## gas-phase electron-impact dissociative ionization e + Ni(CO)(PH$_3$) → Ni(PH$_3$)⁺ + CO + 2e
r2SCAN-D4//ωB97X-D3(BJ) results
remark: not checked against measurements
thermochemical threshold energy at 0 K: 9.18 eV

## gas-phase ion-pair formation e⁻ + AlHMe2 → AlHMe⁺ + CH3⁻ + e⁻
PBE0-D3(BJ)//ωB97X-D3(BJ) results
remark: not checked against measurements
thermochemical threshold energy at 0 K: 10.12 eV

## gas-phase ion-pair formation e⁻ + AuMe(PH3) → Au(PH3)⁺ + CH3⁻ + e⁻
r2SCAN-D4//ωB97X-D3(BJ) results
remark: not checked against measurements
thermochemical threshold energy at 0 K: 9.90 eV

## the gas-phase dissociative electron attachment e⁻ + AlPhCl → AlCl + Ph⁻
B2GP-PLYP-D3(BJ)//ωB97X-D3(BJ) results
remark: not checked against measurements
thermochemical threshold energy at 0 K: 0.93 eV

## SnCl$_3$ + I⁻ channel of DEA to gaseous SnCl$_3$I
CCSD(T)//ωB97X-D3(BJ) results
remark: not checked against measurements
thermochemical threshold energy at 0 K: -0.51 eV

## gas-phase dissociative ionization e⁻ + Ge(O)Me2 → GeMe2 + O⁺ + 2 e⁻
CCSD(T)//ωB97X-D3(BJ) results
remark: not checked against measurements; a structure keeps a stray imaginary mode
thermochemical threshold energy at 0 K: 18.36 eV

## gas-phase DEA channel AlH$_2$(SiH$_3$) + e⁻ → AlH$_2$ + SiH$_3$⁻
CCSD(T)//ωB97X-D3(BJ) results
remark: not checked against measurements
thermochemical threshold energy at 0 K: 1.60 eV

## the gas-phase dissociative electron attachment e⁻ + SiCl2I → SiClI + Cl⁻
ωB97M-V//ωB97X-D3(BJ) results
remark: not checked against measurements
thermochemical threshold energy at 0 K: -0.78 eV

## the gas-phase dissociative ionization e⁻ + AuMe(CO) → Au(CO) + CH3⁺ + 2 e⁻
ωB97M-V//ωB97X-D3(BJ) results
remark: not checked against measurements
thermochemical threshold energy at 0 K: 13.23 eV

## the gas-phase dissociative electron attachment e⁻ + Mo(NtBu)Me → Mo(NtBu) + CH3⁻
PBE0-D3(BJ)//ωB97X-D3(BJ) results
remark: not checked against measurements; a ground state's spin is unsure
thermochemical threshold energy at 0 K: 3.16 eV

## gas-phase ion-pair formation e⁻ + SbCl2(OMe) → SbCl(OMe)⁺ + Cl⁻ + e⁻
ωB97M-V//ωB97X-D3(BJ) results
remark: not checked against measurements
thermochemical threshold energy at 0 K: 7.59 eV

## gas-phase ion-pair formation e⁻ + HfCl2(OEt) → HfCl(OEt)⁺ + Cl⁻ + e⁻
r2SCAN-D4//ωB97X-D3(BJ) results
remark: not checked against measurements
thermochemical threshold energy at 0 K: 8.37 eV

## the gas-phase ion-pair formation e⁻ + GaEt3 → GaEt2⁺ + C2H5⁻ + e⁻
B2GP-PLYP-D3(BJ)//ωB97X-D3(BJ) results
remark: not checked against measurements
thermochemical threshold energy at 0 K: 9.02 eV

## gas-phase dissociative ionization e⁻ + Ru(cod) → Ru + cod⁺ + 2 e⁻, cod: 1,5-cyclooctadiene
PBE0-D3(BJ)//ωB97X-D3(BJ) results
remark: not checked against measurements; an atom's spin-orbit lowering may be too small
thermochemical threshold energy at 0 K: 11.34 eV

## electron-impact ion-pair formation from gas-phase WOCl$_4$(C$_2$H$_4$) giving WOCl$_3$(C$_2$H$_4$)⁺ and Cl⁻
ωB97M-V//ωB97X-D3(BJ) results
remark: not checked against measurements
thermochemical threshold energy at 0 K: 7.05 eV

## gas-phase dissociative electron attachment e⁻ + SiCl3(NHtBu) → SiCl2(NHtBu) + Cl⁻
B2GP-PLYP-D3(BJ)//ωB97X-D3(BJ) results
remark: not checked against measurements
thermochemical threshold energy at 0 K: 1.18 eV

## the gas-phase dissociative electron attachment e⁻ + HfPhCl3 → HfCl3⁻ + Ph
PBE0-D3(BJ)//ωB97X-D3(BJ) results
remark: not checked against measurements
thermochemical threshold energy at 0 K: 2.56 eV

## the gas-phase dissociative ionization e⁻ + GaMe2(NHMe) → GaMe(NHMe) + CH3⁺ + 2 e⁻
CCSD(T)//ωB97X-D3(BJ) results
remark: not checked against measurements
thermochemical threshold energy at 0 K: 13.11 eV

## the gas-phase dissociative electron attachment e⁻ + AsH(NHMe)2 → As(NHMe)2⁻ + H
B2GP-PLYP-D3(BJ)//ωB97X-D3(BJ) results
remark: not checked against measurements
thermochemical threshold energy at 0 K: 2.10 eV

## gas-phase ion-pair formation e⁻ + SnMe2F2 → SnMe2F⁺ + F⁻ + e⁻
r2SCAN-D4//ωB97X-D3(BJ) results
remark: not checked against measurements
thermochemical threshold energy at 0 K: 8.99 eV

## electron-attachment-induced dissociation of gaseous BiF into Bi⁻ and a neutral fluorine atom
PBE0-D3(BJ)//ωB97X-D3(BJ) results
remark: not checked against measurements
thermochemical threshold energy at 0 K: 2.75 eV

## gas-phase dissociative electron attachment e⁻ + GeCl3(NMe2) → GeCl3⁻ + NMe2
PBE0-D3(BJ)//ωB97X-D3(BJ) results
remark: not checked against measurements
thermochemical threshold energy at 0 K: -0.83 eV

## gas-phase dissociative ionization e⁻ + Si(OMe)3(OAc) → Si(OMe)3 + OAc⁺ (rearranged) + 2 e⁻
r2SCAN-D4//ωB97X-D3(BJ) results
remark: not checked against measurements
thermochemical threshold energy at 0 K: 12.93 eV

## gas-phase dissociative ionization e⁻ + S2 → S⁺ + S + 2 e⁻, parent molecule: disulfur
B2GP-PLYP-D3(BJ)//ωB97X-D3(BJ) results
remark: not checked against measurements
thermochemical threshold energy at 0 K: 14.61 eV

## electron-impact fragmentation of GeCl$_2$(NH$_3$) gas into the anion GeCl$_2$⁻ and the cation NH$_3$⁺
PBE0-D3(BJ)//ωB97X-D3(BJ) results
remark: not checked against measurements
thermochemical threshold energy at 0 K: 9.42 eV

## gas-phase dissociative ionization e⁻ + SiH3(CH2SiMe3) → SiH2(CH2SiMe3) + H⁺ + 2 e⁻
r2SCAN-D4//ωB97X-D3(BJ) results
remark: not checked against measurements
thermochemical threshold energy at 0 K: 17.30 eV

## gas-phase ion-pair formation e⁻ + PMe2Ph → PMePh⁺ + CH3⁻ + e⁻
B2GP-PLYP-D3(BJ)//ωB97X-D3(BJ) results
remark: not checked against measurements
thermochemical threshold energy at 0 K: 10.06 eV

## the gas-phase dissociative electron attachment e⁻ + SO2Br2 → SOBr2 + O⁻
B2GP-PLYP-D3(BJ)//ωB97X-D3(BJ) results
remark: not checked against measurements
thermochemical threshold energy at 0 K: 2.48 eV

## gas-phase ion-pair formation e⁻ + MoOCl(OMe) → MoOCl⁻ + OCH3⁺ (rearranged) + e⁻
PBE0-D3(BJ)//ωB97X-D3(BJ) results
remark: not checked against measurements; a ground state's spin is unsure
thermochemical threshold energy at 0 K: 10.03 eV

## gas-phase dissociative electron attachment e⁻ + TaCl(OMe) → Ta(OMe) + Cl⁻
CCSD(T)//ωB97X-D3(BJ) results
remark: not checked against measurements; a ground state's spin is unsure; spin-contaminated
thermochemical threshold energy at 0 K: 1.78 eV

## gas-phase EI fragmentation pathway TaCl(NH$_2$) + e⁻ → Ta(NH$_2$) + Cl⁺ + 2e⁻
r2SCAN-D4//ωB97X-D3(BJ) results
remark: not checked against measurements; a ground state's spin is unsure
thermochemical threshold energy at 0 K: 18.14 eV

## gas-phase dissociative ionization e⁻ + SiMe(NMe2)2 → SiMe(NMe2) + NMe2⁺ + 2 e⁻
B2GP-PLYP-D3(BJ)//ωB97X-D3(BJ) results
remark: not checked against measurements; a ground state's spin is unsure; the ion is taken intact, though it has a lower isomer
thermochemical threshold energy at 0 K: 11.07 eV